{"formula": "luzonite Ga0.75Al0.25As", "sg": "P-43m", "case": "Cl interstitial, atomically ordered alloy", "xc": "r²SCAN", "dNN(Cl–Al) at q = +1 [Å]": 2.20, "dNN(Cl–Al) at q = -1 [Å]": 2.27}